DFT results

- KNa2TiF6 [No. 1]: r²SCAN+U shifted to the HSE06 gap n(0) 1.40, high-frequency relative permittivity 1.96, 589 nm refractive index 1.41, long-wavelength birefringence 0.013, birefringence value (Δn) at λ = 589 nm 0.014, Abbe number (ν_d) 77
- Ba2HoTaO6 [I4/m]: r²SCAN shifted to the HSE06 gap n(0) 2.01, high-frequency relative permittivity 4.05, 589 nm refractive index 2.05, long-wavelength birefringence 0.005, birefringence value (Δn) at λ = 589 nm 0.006, Abbe number (ν_d) 37
- NaAg(CO3)2 [No. 148]: r²SCAN shifted to the HSE06 gap n(0) 2.78, high-frequency relative permittivity 7.75, 589 nm refractive index 1.88, long-wavelength birefringence 1.014, birefringence value (Δn) at λ = 589 nm 1.021, direct optical absorption onset E_onset at 1 μm⁻¹ 1.34 eV
- LiBaScF6 [P-31c]: r²SCAN shifted to the HSE06 gap n(0) 1.46, high-frequency relative permittivity 2.12, 589 nm refractive index 1.46, long-wavelength birefringence 0.005, birefringence value (Δn) at λ = 589 nm 0.005, Abbe number (ν_d) 87